amorphous In-Ga-Zn oxide (In:Ga:Zn = 10:1:1), O atom (bonded to 3 In and 1 Zn; 3.50 Å from the defect) at interstitial H (charge -1; as H on metal; nearest metals In at 1.8 Å, In at 2.8 Å, Zn at 2.9 Å, Ga at 3.2 Å and In at 3.2 Å); LAK on r2SCAN geometries (remark: such values missed their lab check; a learned potential made the glass; usually not the lowest form at this charge; includes a lasting rearrangement of the glass); electric quadrupole coupling constant C_Q of the O-17 nucleus: 2.39 MHz